| Formula | Method | Remark | Reaction threshold energy from thermochemistry at 0 K [eV] |
|---|---|---|---|
| I-atom loss on electron ionization of gaseous CF$_2$I (products: CF$_2$⁺ + I + 2 e⁻) | B2GP-PLYP-D3(BJ)//ωB97X-D3(BJ) | not checked against measurements | 12.07 |